Crystal  Space group  System  Method  DOS near EF (about ±0.4 eV) [states/eV per atom]
CGe2Si5  Amm2  -  LDA  0.121
N3YZr2  P-3m1  Sn_Zr, 1 out of 8  r2SCAN+SOC  0.280
AlMgZr2  P4/mmm  neutral V_Zr, 36-atom host supercell  r²SCAN  0.757
Ir2La6RhRu  R3  -  HSE  0.456